* solid In2(hmds)4Cl2, molecular crystal, SG P-1, 2 f.u./primitive cell: rev-vdW-DF2 average In–Cl bond length 2.594 Å, average In–N bond length 2.069 Å, smallest intermolecular H–H separation 1.99 Å, min. intermol. C-H dist. 2.85 Å, min. intermol. Cl-H dist. 2.93 Å
* interstitial O near the a-HfO2/a-InGaZn4O7 interface, layer: amorphous HfO2, distance from interface 1: 2.4 Å, bonded atoms: 3 Hf + 1 O (charge +2), 4 Hf (charge -2): r2SCAN (remark: one site in one model; one charge is only metastable; includes a wider rearrangement of the stack; the defect moves or rebonds away from this site; not converged with the cell's size; the same calculation in HSE06 missed its lab check) (0/-1) charge transition level above the a-InGaZn4O7 VBM 1.85 eV